{"formula": "B4 Ba2 Ir5", "sg": "Fmmm", "xc": "r²SCAN", "magnetic moment per atom [μB/atom]": 0.00}
{"formula": "C14 VBe2", "sg": "P63/mmc", "xc": "r²SCAN", "remark": "the magnetic order is undecided", "magnetic moment per atom [μB/atom]": 0.00}
{"formula": "Al4 Co1", "sg": "Cmmm", "xc": "r²SCAN", "magnetic moment per atom [μB/atom]": 0.00}
{"formula": "F4 La1 Li1", "sg": "I41/a", "xc": "r²SCAN", "magnetic moment per atom [μB/atom]": 0.00}
{"formula": "Cu2 In3", "sg": "P-3m1", "xc": "r²SCAN", "magnetic moment per atom [μB/atom]": 0.00}
{"formula": "Cs1 Gd1 Mo2 O8", "sg": "Pccm", "xc": "r²SCAN+U", "remark": "the magnetic order is undecided", "magnetic moment per atom [μB/atom]": 0.00}
{"formula": "Ba1 S3", "sg": "P-421m", "xc": "r²SCAN", "magnetic moment per atom [μB/atom]": 0.00}
{"formula": "In3 Te4", "sg": "R-3m", "xc": "r²SCAN+rVV10", "magnetic moment per atom [μB/atom]": 0.00}
{"formula": "Ca1 Cu7 O12", "sg": "Im-3", "xc": "r²SCAN", "magnetic moment per atom [μB/atom]": 0.00}
{"formula": "O23 Pb8 Ti8", "sg": "Pm", "xc": "r²SCAN", "magnetic moment per atom [μB/atom]": 0.00}
{"formula": "Na4Fe(As3O9)2·4H2O", "sg": "P-1", "xc": "r²SCAN+U", "remark": "the magnetic order is undecided", "magnetic moment per atom [μB/atom]": 0.10}
{"formula": "Hf3 O8 Si1", "sg": "P-43m", "xc": "HSE06", "magnetic moment per atom [μB/atom]": 0.00}
{"formula": "Ba1 Mg4 Pd1", "sg": "Pmma", "xc": "r²SCAN", "magnetic moment per atom [μB/atom]": 0.00}
{"formula": "α-Ta3P", "xc": "r²SCAN", "magnetic moment per atom [μB/atom]": 0.00}
{"formula": "Ga1 O6 Y3", "sg": "Cmc21", "xc": "HSE06", "magnetic moment per atom [μB/atom]": 0.00}
{"formula": "Ba2YAgO4", "sg": "P4/mmm", "xc": "r²SCAN", "magnetic moment per atom [μB/atom]": 0.00}
{"formula": "ordered Mg0.2Zn0.8Ag", "sg": "P4/mmm", "xc": "r²SCAN", "magnetic moment per atom [μB/atom]": 0.00}
{"formula": "calcite-type InBO3", "sg": "R-3c", "xc": "HSE06", "magnetic moment per atom [μB/atom]": 0.00}
{"formula": "Sb1 Te1 Y2", "sg": "P4/mmm", "xc": "r²SCAN", "magnetic moment per atom [μB/atom]": 0.00}
{"formula": "Dy2SnS5", "sg": "Pbam", "xc": "r²SCANh", "remark": "4f moments left out", "magnetic moment per atom [μB/atom]": 0.00}
{"formula": "Cu2 Te3 Zr1", "sg": "C2/m", "xc": "r²SCAN+rVV10", "magnetic moment per atom [μB/atom]": 0.00}
{"formula": "Al2 O7 Si1 Sr2", "sg": "P21", "xc": "r²SCAN", "magnetic moment per atom [μB/atom]": 0.00}
{"formula": "stillwellite-type NdSiBO5", "sg": "P31", "xc": "r²SCAN+rVV10", "remark": "4f moments left out", "magnetic moment per atom [μB/atom]": 0.00}
{"formula": "Au2 S3", "sg": "Fdd2", "xc": "r²SCAN+rVV10", "magnetic moment per atom [μB/atom]": 0.00}